Calculated properties

a free-standing (101) film of 5 cation layers cut from non-polar orthorhombic (Pbcn) ZrO2, indexed on a 5.0 × 5.6 × 5.2 Å cell, bare by r2SCAN+rVV10 (remark: not checked against measurements; the Pbcn crystal isn't quite a minimum; it may have no barrier to the lower form; only metastable) → magnitude of the in-plane cation off-centering relative to the anions at the slab center 0.128 Å, magnitude of the cation off-centring relative to the anions, perpendicular to the surface, at the centre of the film 0.001 Å
Ta at the Σ19 (331) symmetric tilt grain boundary about [1$\bar{1}$0] in fcc Cu, taking the place of copper atoms, 0.9 solute atoms per square nanometre by r2SCAN + Landauer transport (remark: this method missed its lab check on pure metals' clean boundaries; may not be converged) → change in specific resistance relative to the clean grain boundary 0.194 fΩ m², specific resistance (resistance × area) 0.448 fΩ m², mean electron reflection probability 34.1 %, ballistic Landauer conductance per unit area 0.7614 ×10¹⁵ S/m²
4H-SiC, chlorine at an interstitial site, 4H, q = +1, without phonon-carrier scattering, n$_{def}$ = 1×10²⁰ cm⁻³ by PBEsol (partly with r2SCAN force constants) + T-matrix and Boltzmann transport (remark: the same calculation in r2SCAN missed its lab check on dopants that give free carriers; the defect's scattering is probably a little low) → average phonon-defect scattering rate at 2 THz due to force-constant changes only 0.061 ns⁻¹, average phonon-defect scattering rate at 3 THz due to force-constant changes only 0.36 ns⁻¹, average phonon-defect scattering rate at 4 THz due to force-constant changes only 1.5 ns⁻¹, average phonon-defect scattering rate at 6 THz due to force-constant changes only 15 ns⁻¹, average phonon-defect scattering rate at 8 THz due to force-constant changes only 96 ns⁻¹, average phonon-defect scattering rate at 12 THz due to force-constant changes only 95 ns⁻¹
gas-phase formation of BHBr$_{2}$ and SiHBrCl$_{2}$ from BBr$_{3}$ and SiH$_{2}$Cl$_{2}$ via ligand exchange by r2SCAN-D4//ωB97X-D3(BJ) (remark: not checked against measurements) → H(products) − H(reactants) at 298 K -23.9 kJ mol⁻¹
gaseous C7H20BNOSi (SMILES [BH3-][N+]1([Si](C)(C)C)CCOCC1), derived from the crystal (space group P21/c, 4 formula units per primitive cell) by rev-vdW-DF2 → permanent dipole moment 3.89 D, lowest harmonic vibrational frequency 69 cm⁻¹, average B–N bond length 1.648 Å, average Si–C bond length 1.873 Å, average Si–N bond length 1.856 Å
α-cristobalite SiO2(101) with 4.9 single silanols per nm², band of the symmetric Hf-C stretch of CH bonded to two C and Hf (mixed with the skeletal bend at Hf bonded to five C and three O; one mode per cell) at the reacting site after the step O-Hf(C5H5)(NMe2)(OH)* + H2O → O-Hf(C5H5)(OH)2* + HNMe2 (earlier: HfCp(NMe2)3 binds at O-H and loses NMe2 as HNMe2, then H2O replaces the grafted group's NMe2 with OH, releasing HNMe2), 1.6 nm² cell by r2SCAN+rVV10 (remark: not checked against measurements; the product may have lower forms; less sure, as it couples to atoms that were held) → integrated IR absorption intensity per cell, polarised along the surface normal 11 km/mol
a parallel bilayer of MgBr2 on HfSe2 in AbC AbC stacking, sites lettered from the bottom, anions in capitals, strained to a common lattice by rev-vdW-DF2 with spin-orbit coupling (remark: not checked against measurements) → VB edge position at Γ relative to E$_{vac}$ on the upper side -5.443 eV, fraction of the VBM state localized on layer 1 from the bottom 100 %, fraction of the VBM state localized on layer 2 from the bottom 0.00 %, E$_{CBM}$(M) − E$_{vac}$ (top side) -5.017 eV, contribution of layer 1 from the bottom to the conduction band minimum 100 %, contribution of layer 2 from the bottom to the conduction band minimum 0.00 %
gaseous AlH2(OEt), name: ethoxodihydridoaluminium by binary-encounter-Bethe (BEB) theory on Hartree-Fock orbitals with an ωB97M-V threshold (remark: this method missed its lab check) → maximum total electron-impact ionization cross section 10.4 Å²
isolated Ir adatom at the B-type step (triangular microfacet) on Re(0001) by transition-state theory on r2SCAN+rVV10 (remark: this method missed its lab check on barriers) → downhill hop rate across the step edge, per path, 25 °C 7500 s⁻¹, downhill hop rate across the step edge, per path, 100 °C 390000 s⁻¹, downhill hop rate across the step edge, per path, 250 °C 3.6e+07 s⁻¹, downhill hop rate across the step edge, per path, 400 °C 4.3e+08 s⁻¹
AlAs (No. 216), compression ∥ [110], all other σ$_{ij}$ = 0 by r²SCAN → strain energy at 12% compressive strain 151.6 meV/atom
interstitial H at the (-111) twin boundary in monoclinic HfO2, most stable site, charge -1, one solute atom per 1.32 nm² by r²SCAN (remark: no finite-size charge correction; the two grains differ in potential) → minimum H-Hf distance from the solute 2.05 Å, minimum H-O distance from the solute 2.30 Å, net atomic charge of the H solute (Bader) -0.59 e, H solute Voronoi volume 10.4 Å3
pristine Ta(110), C atom (bonded to 3 H and Si; one of 5 alike) of intact adsorbed SiMe3(NHSiMe3), at a coverage of 0.81/nm² by r2SCAN ΔSCF on r2SCAN+rVV10 geometries (remark: its lab check passed, but had no case like this; the hole is probably overscreened in this small cell; a charge-transfer final state, so the main line may lie higher) → C 1s BE (vs. E$_{F}$, one-point calibration to experiment) 285.16 eV
VSi2 (P6222), free-standing 0.41 nm thick (10-11) film, 9 atomic layers, both faces Si-terminated and cut 0.60 Å above the next Si layer by r²SCAN (remark: this method missed its lab check on elements' work functions; magnetic here, unlike the bulk, perhaps spuriously) → WF 4.96 eV
SiH$_{3}$ adsorbed on Si-terminated NiSi$_{2}$(111) with 15.6 × 10¹⁴ atoms/cm² of predeposited Si, A = 1.15 nm² by rev-vdW-DF2 (remark: the surface itself rearranges; the layer rearranges into a lower form than its reference) → net adsorbate charge (Bader partitioning of the electron density) 0.12 e, adsorption-induced work function change -0.33 eV, largest harmonic frequency of the adsorbed species 2160 cm⁻¹
hydroxyl-terminated wurtzite ZnO(0001) with bridging OH at a surface density of 5.6 nm⁻², surface Zn atom (bonded to 3 O, and to I of the adsorbate; 1.2 Å below the adsorbate-free surface's top heavy atom; one of 2 alike) beside reacted SiH2I2 (split into SiH2 (on O) and 2 × I (on Zn)), at a coverage of 0.92/nm² by r2SCAN ΔSCF on r2SCAN+rVV10 geometries (remark: its lab check passed, but had no case like this; the slab has an unscreened polarization field; other products may be lower) → ΔBE_final(Zn 2p3/2) vs. substrate peak -0.12 eV
H interstitial close to the Ge(001)/Al$_{2}$O$_{3}$ interface, 0.5 Å into the amorphous Al2O3 from interface 2, the lower (001) face of Ge against Al2O3, bonded to 1 O at charge +1, bonded to 1 O at charge -1 by TASK (remark: one site in one model; the H stays a proton, with its electrons on the stack's own atoms; not converged with the cell's size; the same calculation in HSE06 missed its lab check) → effective correlation energy U for defect charge q = 0 -1.69 eV
the reaction HCOOH* → COOH* + H* on Mo(321) precovered with 10.8 F per nm², 1.11 nm² cell by r2SCAN+rVV10//rev-vdW-DF2 (remark: not checked against measurements; the layer rearranges into a higher form than its reference, and a lower one may exist) → surface reaction energy ΔE, each adsorbate in its own cell -0.09 eV
C (No. 227), substitutional iridium, charge 0, spin 1/2, about C3v symmetry, nucleus: C with 4 C at 1.49 to 1.56 Å, 2.69 Å from the atom with the most spin, mean of 3 alike by r2SCAN on HSE06 geometries → net unpaired spin inside the atomic Voronoi polyhedron 0.020 electrons
one Ag interstitial in carbon-doped oxide (SiCOH) with a methyl-to-Si ratio of 1/3, charge state q = 0, lowest-energy site per supercell, averaged over supercells by PBEsol on r2SCAN geometries (remark: not checked against measurements; the glass is a bond-switching model) → solution energy referenced to bulk Ag 2.91 eV, E$_{sol}$ vs. isolated Ag atom -0.18 eV
γ-InSe (R3m) with Zn on 6.25% of the In sites (1.1×10²¹ cm⁻³), bulk layered crystal, periodic array of neutral dopants, site beside 3 Se and 1 In (in its layer's lower half, along z), at the undoped r2SCAN+rVV10 lattice, site symmetry 3m, no spin-orbit coupling by TASK on r2SCAN+rVV10 geometries (remark: not checked against measurements; another form is close in energy, and other methods may prefer it) → hole–dopant scattering potential (rms matrix element × cell volume) for states 0.37 Å⁻¹ apart and 0.61 eV from the band edge 240 eV Å³
interstitial O near the SiO$_{2}$/Al$_{0.25}$Ga$_{0.75}$N interfaces on both polar faces, 2.4 Å into the Al0.25Ga0.75N from interface 2, the N face, (000-1), of Al0.25Ga0.75N against SiO2, bonded to 2 Al + 2 Ga at charge +2, bonded to 2 Al + 1 Ga at charge -2, Fermi level at the VBM of Al0.25Ga0.75N, against O2 molecules by HISS (remark: one site in one model; not checked against measurements) → E$_{f}$ (q = 0) 0.39 eV, E$_{f}$ (q = -1) 3.71 eV
reaction Pt(CH3)2(cod)* + O* → Pt(CH3)2* + cyclo[CH(O)CH2CH2CHCHCH2CH2CH]* on Pt(111), cod: 1,5-cyclooctadiene by RPBE//rev-vdW-DF2 (remark: this method puts whole depositions too far uphill) → surface reaction energy ΔE, each adsorbate in its own cell -0.43 eV
gas-phase dissociative ionization e⁻ + HfCl3(OEt) → HfCl2(OEt)⁺ + Cl + 2 e⁻ by CCSD(T)//ωB97X-D3(BJ) (remark: not checked against measurements) → thermochemical threshold at 0 K 12.33 eV
NbN (No. 187), yttrium diffusion by exchange with a vacancy, occupying the Nb lattice site, associated with a missing Nb atom by PBEsol on r2SCAN geometries (remark: the same calculation in r2SCAN missed its lab check) → E$_{a}$ for diffusion at constant c$_{v}$ 2.44 eV
alpha-Al2O3 (R-3c), interstitial Ta, charge 0, spin 1/2, about C1 symmetry, nucleus: Al with 6 O at 1.83 to 2.05 Å, 2.96 Å from the atom with the most spin by PBEsol on HSE06 geometries → aluminum-27 nuclear quadrupole coupling eQV_zz/h -5.39 MHz, net unpaired spin inside the atomic Voronoi polyhedron 0.006 electrons
pristine Al(111), surface Al atom (bonded to 9 Al, and to C of the adsorbate; 0.1 Å above the adsorbate-free surface's top heavy atom) beside reacted Mo(CO)6 (split into C6MoO5 (on Al) and O (on Al)), at a coverage of 0.91/nm² by r2SCAN ΔSCF on r2SCAN+rVV10 geometries (remark: its lab check passed, but had no case like this; other products may be lower) → Al 2p3/2 BE (vs. E$_{F}$, one-point calibration to experiment) 72.41 eV, ΔBE(Al 2p3/2) vs. the substrate peak -0.24 eV, Al 2p3/2 CLS in the initial-state approximation, relative to the substrate peak -0.39 eV, ΔBE_final(Al 2p3/2) vs. substrate peak 0.15 eV
monoclinic (P21/c) ZrO2 with Ca on 6.25% of the cation sites and W on 6.25% of the cation sites, stress-free, one quasi-random Zr28Ca2W2O64 cell by r²SCAN (remark: not checked against measurements) → relative energy (polar Pca2_1 phase = 0) -38.3 meV per formula unit
*Ta(CH$_{3}$)$_{3}$(NH)Cl$_{2}$ + *H → *Ta(CH$_{3}$)$_{2}$(NH)Cl$_{2}$ + *CH$_{4}$ step over N-terminated ε-phase TaN(10$\bar{1}$1) by RPBE//rev-vdW-DF2 (remark: the path may rise further; a lower path, on which other bonds change too, may exist; only an estimate, as no saddle converged) → activation energy relative to the separately adsorbed reactants 1.51 eV
amorphous oxide with a metal composition of In:Ga:Zn = 1:3:6, O atom (bonded to 2 Ga and 1 Zn at 1.85 to 2.02 Å) (the higher in coupling of 2 such), quenched, defect-free, sample ID 5 by r²SCAN (remark: such values missed their lab check; a learned potential made the glass) → electric quadrupole coupling constant C_Q of the O-17 nucleus 5.14 MHz, asymmetry η$_{Q}$ of the quadrupole coupling tensor 0.51
In-Zn-O in the amorphous phase (In:Zn at. ratio 1:5), O atom (neighbours Zn at 1.91 Å (which has 4 O), Zn at 1.93 Å (4 O), In at 2.02 Å (5 O)), pristine, quenched model 6, 1 eV broadening, energies calibrated against the measured ZnO peak by r2SCAN with half a core hole (remark: such values missed their lab check; a learned potential made the glass) → oxygen K-edge photoabsorption onset (defined by σ reaching 0.25 Mb) 531.04 eV, center of gravity of the O K-edge absorption from 528 to 548 eV 538.86 eV, E$_{peak}$ (O K-edge XAS, peak 1 of 4) 533.8 eV, absorption peak position E$_{peak}$ at the O K edge (peak 2 of 4) 537.2 eV, O K-edge photoabsorption peak location (no. 3 of 4) 540.4 eV, oxygen K-edge absorption peak energy (4th of 4 peaks) 546.8 eV
fluorinated anatase TiO$_{2}$ (101), terminal F density 5.2 nm⁻², bridging F density 5.2 nm⁻², O atom (bonded to H and C, and to Ti of the surface; donating an H bond to F) of intact adsorbed acetylacetone (enol), at a coverage of 0.86/nm² by PBEsol ΔSCF on r2SCAN+rVV10 geometries (remark: its lab check passed, but had no case like this; a bond of the surface opens) → binding energy E$_{b}$ of the oxygen 1s level with respect to the vacuum level of the surface without adsorbates (calibrated to one measured line) 540.42 eV, ΔBE(O 1s) vs. the substrate peak 3.16 eV
elementary step chd* → cyclo[CH$_{2}$CHCHCHCHCH]* + H* on Ir(111) with coadsorbed Cl at 6.8 per nm², 1.03 nm² cell, chd: 1,3-cyclohexadiene by harmonic transition-state theory on RPBE//rev-vdW-DF2 (remark: the barrier may be too high, as the path starts above the reactants' lowest state; the layer rearranges into a higher form than its reference, and a lower one may exist; any barrier to entering the layer is left out; may be too fast, as any rise to the separated fragments isn't counted) → log10 of the unblocked reaction probability per gas-surface encounter at 300 °C (no blocking by the layer) -22.1